Crystal & Space group & Theory & Atomic volume [A^3/atom] \\
\hline
GeHfN$_4$Si & Cc & DFT (PBEsol) & 11.4 \\